We ran RPBE on rescaled r2SCAN geometries on a self-supporting film (orientation (001), thickness 0.59 nm) of tetragonal NbAs (niobium monoarsenide) in I4$_{1}$md (non-symmetric slab, 4 layers of atoms, niobium-terminated upper face decorated with ordered oxygen adatoms (8.3 nm⁻²), at 300 K, current parallel to the more resistive <100> axis in the film plane) (remark: not checked against measurements) and found that its ballistic-limit G/W (chemical potential shift Δμ = -0.2 eV) is 3.05 G₀/nm, its ballistic-limit G/W (chemical potential shift Δμ = -0.1 eV) is 2.81 G₀/nm, its ballistic-limit G/W (chemical potential shift Δμ = +0.1 eV) is 3.07 G₀/nm and its ballistic-limit G/W (chemical potential shift Δμ = +0.2 eV) is 3.25 G₀/nm.
We ran ωB97M-V/SMD//B3LYP-D4 on Ga–O bond cleavage in Ga(OH)$_{2}$(H$_{2}$O)-OGa(OH)$_{2}$(H$_{2}$O) (Ga$_{2}$O$_{3}$ cluster model) by HO$_{2}$⁻ in aqueous solution with the anion's O–O bond left intact (with 3 extra explicit water molecules and 1 M etchant, route where the new group first attaches to the metal) (remark: this method missed its lab check; the metal has fewer neighbors than in many solids, so may react far more easily than its film; the metal may hold too few waters; ωB97M-V's barriers on metals are below measured ones; forms with a further bridge, which can be much lower, were left out) and found that its gas-phase electronic energy term in the Gibbs free energy barrier ΔG‡ at 25 °C is 49.8 kJ mol⁻¹, its ΔΔG‡_solv (continuum model, 25 °C) is -9.2 kJ mol⁻¹, its zero-point component ΔE$_{ZPE}$ of the Gibbs activation energy at 25 °C is 0.3 kJ mol⁻¹, its ΔH‡_thermal (25 °C, excl. ZPE) is -1.3 kJ mol⁻¹ and its entropy correction (-TΔS) to the Gibbs activation energy at 25 °C is 2.4 kJ mol⁻¹.
When a free-standing 0.71 nm thick (111) film of Ag in Fm-3m (3 atomic layers, 300 K, current along [10-1]) is calculated with PBEsol + non-self-consistent spin-orbit coupling on rescaled r2SCAN geometries (remark: not checked against measurements), the ballistic-limit G/W (chemical potential shift Δμ = -0.2 eV) is 8.57 G₀/nm, the ballistic-limit G/W (chemical potential shift Δμ = -0.1 eV) is 8.74 G₀/nm, the ballistic-limit G/W (chemical potential shift Δμ = +0.1 eV) is 9.17 G₀/nm and the ballistic-limit G/W (chemical potential shift Δμ = +0.2 eV) is 9.10 G₀/nm.
When the reaction O-H* + MoCl5 → O-MoCl4* + HCl at a full inhibitor layer of acetic acid (bound by AcOH + OH* → C2H3O2* + H2O; 4.5 per nm²), less one molecule per cell, on hydroxylated ZrO$_{2}$($\bar{1}$11) in the monoclinic phase, with 4.5 bridging OH/nm² (1.33 nm² supercell, gas pressure 10 Pa) is calculated with transition-state theory on r2SCAN+rVV10 (remark: not checked against measurements; an unconfirmed saddle; with estimated vibrations), the log10 of the net rate per site in s⁻¹ at 250 °C, for this reaction in the absence of competing ones is 3.0, the log10 of the net rate per site in s⁻¹ at 400 °C, for this reaction in the absence of competing ones is 2.3 and the log10 of the net rate per site in s⁻¹ at 550 °C, for this reaction in the absence of competing ones is 1.8.